Y$_2$GeSb, slab cut parallel to the (001) plane, about 8 Å thick (on the ordered crystal's own axes), with La for the outermost Y by DFT (PBEsol) -> computed bandgap 0.00 eV
Pb4CdTeSSe3 (space group Pm) by GAM -> average electron effective mass 0.18 m_0
magnesium cadmium zinc sulfide (MgCdZnS$_3$) (space group P6$_3$mc), (10-10) facet, 6.9 Å film by DFT (r2SCAN) -> computed bandgap 0.76 eV
strontium palladium sulfide (SrPd$_2$S$_4$) (space group P2$_1$/m), neutral S$_\text{Pd}$ defect (site 1 of 2), 28-atom cell, from the pure elements by PET-OMAD-S (machine-learned potential) -> defect formation enthalpy ΔH$_f$ 1.70 eV
AuAsTe (space group C2/m), (100) surface, 5.9 Å film by MS0 -> vacuum work function 4.37 eV
Ti2V2AlN3 (space group P63/mmc) by BLYP -> average DOS within approximately ±0.4 eV of the Fermi level 0.548 states/eV per atom
AlSb (aluminum antimonide) (space group P4$_2$/mnm), (100) facet, 11.2 Å film by PBEsol+D3(BJ) -> electron affinity (EA) 4.50 eV; vs expt.: AlSb (zincblende, F-43m): electron affinity = 3.6 eV (300 K)
tantalum molybdenum gallium carbide (Ta$_3$MoGa$_2$C$_2$) (space group P3m1), (11-20) facet, 6.2 Å film by DFT (r2SCAN) -> specific surface energy 2.61 J m-2